We ran r2SCAN+rVV10 on amorphous In₀.₃₅Mg₀.₂₉Sn₀.₂₃Hf₀.₁₃O₁.₅₃₅ (remark: a learned potential made the glass; this method failed its lab check; its conductivities tend to be low) and found that its thermal conductivity (Allen-Feldman, 300 K) is 0.829 W/m-K and its coefficient of thermal diffusivity at 300 K is 0.325 mm²/s.
When amorphous Hf51Zr29Lu12Ti8 oxide is calculated with r2SCAN+rVV10 (remark: a learned potential made the glass; this method failed its lab check; its conductivities tend to be low), the thermal conductivity (Allen-Feldman, 300 K) is 0.864 W/m-K and the coefficient of thermal diffusivity at 300 K is 0.341 mm²/s.
We ran r2SCAN+rVV10 on amorphous Al70Zr12Ba11Si7 oxide (remark: a learned potential made the glass; this method failed its lab check; its conductivities tend to be low) and found that its thermal conductivity (Allen-Feldman, 300 K) is 0.969 W/m-K and its coefficient of thermal diffusivity at 300 K is 0.441 mm²/s.
We ran r2SCAN+rVV10 on amorphous Sb₀.₄₂Te₀.₂₃Se₀.₃₅ (remark: a learned potential made the glass; this method failed its lab check; its conductivities tend to be low) and found that its thermal conductivity (Allen-Feldman, 300 K) is 0.171 W/m-K and its coefficient of thermal diffusivity at 300 K is 0.138 mm²/s.
When amorphous Ge29As22Sb19Te30 is calculated with r2SCAN+rVV10 (remark: a learned potential made the glass; this method failed its lab check; its conductivities tend to be low), the thermal conductivity (Allen-Feldman, 300 K) is 0.161 W/m-K and the coefficient of thermal diffusivity at 300 K is 0.120 mm²/s.
We ran r2SCAN+rVV10 on amorphous Ge30As28Si12Se30 (remark: a learned potential made the glass; this method failed its lab check; its conductivities tend to be low) and found that its thermal conductivity (Allen-Feldman, 300 K) is 0.198 W/m-K and its coefficient of thermal diffusivity at 300 K is 0.132 mm²/s.
We ran r2SCAN+rVV10 on amorphous Al54Y24Si22 oxide (remark: a learned potential made the glass; this method failed its lab check; its conductivities tend to be low) and found that its thermal conductivity (Allen-Feldman, 300 K) is 0.980 W/m-K and its coefficient of thermal diffusivity at 300 K is 0.444 mm²/s.
We ran r2SCAN+rVV10 on amorphous Ta76Ba15Ge9 oxide (remark: a learned potential made the glass; this method failed its lab check; its conductivities tend to be low) and found that its thermal conductivity (Allen-Feldman, 300 K) is 0.600 W/m-K and its coefficient of thermal diffusivity at 300 K is 0.284 mm²/s.
When amorphous Bi₀.₅₅Te₀.₄₅O₁.₇₂₅ is calculated with r2SCAN+rVV10 (remark: a learned potential made the glass; this method failed its lab check; its conductivities tend to be low), the thermal conductivity (Allen-Feldman, 300 K) is 0.477 W/m-K and the coefficient of thermal diffusivity at 300 K is 0.237 mm²/s.
We ran r2SCAN+rVV10 on amorphous Si39N36C25 at 3.017 g/cm³ (remark: a learned potential made the glass; this method failed its lab check; its conductivities tend to be low) and found that its thermal conductivity (Allen-Feldman, 300 K) is 1.46 W/m-K and its coefficient of thermal diffusivity at 300 K is 0.681 mm²/s.
We ran r2SCAN+rVV10 on amorphous In36Sn34Si30 oxide (remark: a learned potential made the glass; this method failed its lab check; its conductivities tend to be low) and found that its thermal conductivity (Allen-Feldman, 300 K) is 0.647 W/m-K and its coefficient of thermal diffusivity at 300 K is 0.287 mm²/s.
We ran r2SCAN+rVV10 on amorphous Ge₀.₁₉As₀.₁₇Se₀.₆₄ (remark: a learned potential made the glass; this method failed its lab check; its conductivities tend to be low) and found that its thermal conductivity (Allen-Feldman, 300 K) is 0.137 W/m-K and its coefficient of thermal diffusivity at 300 K is 0.108 mm²/s.
We ran r2SCAN+rVV10 on amorphous Ge22As19Se31Te28 (remark: a learned potential made the glass; this method failed its lab check; its conductivities tend to be low) and found that its thermal conductivity (Allen-Feldman, 300 K) is 0.134 W/m-K and its coefficient of thermal diffusivity at 300 K is 0.105 mm²/s.
We ran r2SCAN+rVV10 on amorphous HfSrAlOxNy (Hf:Sr:Al = 75:19:6, O:N = 72:28) (remark: a learned potential made the glass; this method failed its lab check; its conductivities tend to be low) and found that its thermal conductivity (Allen-Feldman, 300 K) is 0.702 W/m-K and its coefficient of thermal diffusivity at 300 K is 0.305 mm²/s.
When amorphous Hf50Ta50 oxide is calculated with r2SCAN+rVV10 (remark: a learned potential made the glass; this method failed its lab check; its conductivities tend to be low), the thermal conductivity (Allen-Feldman, 300 K) is 0.779 W/m-K and the coefficient of thermal diffusivity at 300 K is 0.320 mm²/s.
When amorphous La₀.₄₃Al₀.₃₇Hf₀.₂O₁.₆ is calculated with r2SCAN+rVV10 (remark: a learned potential made the glass; this method failed its lab check; its conductivities tend to be low), the thermal conductivity (Allen-Feldman, 300 K) is 0.746 W/m-K and the coefficient of thermal diffusivity at 300 K is 0.337 mm²/s.
We ran r2SCAN+rVV10 on amorphous Si–B–C (20 at.% Si, 72 at.% B and 8 at.% C, mass density 2.234 g cm⁻³) (remark: a learned potential made the glass; this method failed its lab check; its conductivities tend to be low) and found that its thermal conductivity (Allen-Feldman, 300 K) is 1.03 W/m-K and its coefficient of thermal diffusivity at 300 K is 0.458 mm²/s.
When amorphous SiMgOxNy (Si:Mg = 71:29, O:N = 34:66) is calculated with r2SCAN+rVV10 (remark: a learned potential made the glass; this method failed its lab check; its conductivities tend to be low), the thermal conductivity (Allen-Feldman, 300 K) is 1.28 W/m-K and the coefficient of thermal diffusivity at 300 K is 0.580 mm²/s.
When amorphous Si₀.₅₅N₀.₂₂O₀.₀₆H₀.₁₇ (mass density 2.617 g cm⁻³) is calculated with r2SCAN+rVV10 (remark: a learned potential made the glass; this method failed its lab check; its conductivities tend to be low), the thermal conductivity (Allen-Feldman, 300 K) is 0.810 W/m-K and the coefficient of thermal diffusivity at 300 K is 0.408 mm²/s.
We ran r2SCAN+rVV10 on amorphous Si64Ge31P5 oxide (remark: a learned potential made the glass; the cells have voids; this method failed its lab check; its conductivities tend to be low) and found that its thermal conductivity (Allen-Feldman, 300 K) is 0.741 W/m-K and its coefficient of thermal diffusivity at 300 K is 0.434 mm²/s.
When amorphous Nb₀.₆₉Ta₀.₁₈Ti₀.₁₃O₂.₄₃₅ is calculated with r2SCAN+rVV10 (remark: a learned potential made the glass; the cells have voids; this method failed its lab check; its conductivities tend to be low), the thermal conductivity (Allen-Feldman, 300 K) is 0.753 W/m-K and the coefficient of thermal diffusivity at 300 K is 0.353 mm²/s.
We ran r2SCAN+rVV10 on an amorphous solid of 30.0% Si, 70.0% Te by atoms (remark: a learned potential made the glass; this method failed its lab check; its conductivities tend to be low) and found that its thermal conductivity (Allen-Feldman, 300 K) is 0.111 W/m-K and its coefficient of thermal diffusivity at 300 K is 0.105 mm²/s.
We ran r2SCAN+rVV10 on amorphous In₀.₆₅Zn₀.₃₅O₁.₃₃ (remark: a learned potential made the glass; this method failed its lab check; its conductivities tend to be low) and found that its thermal conductivity (Allen-Feldman, 300 K) is 0.816 W/m-K and its coefficient of thermal diffusivity at 300 K is 0.317 mm²/s.
We ran r2SCAN+rVV10 on amorphous HfScOxNy (Hf:Sc = 54:46, O:N = 50:50) (remark: a learned potential made the glass; this method failed its lab check; its conductivities tend to be low) and found that its thermal conductivity (Allen-Feldman, 300 K) is 0.832 W/m-K and its coefficient of thermal diffusivity at 300 K is 0.342 mm²/s.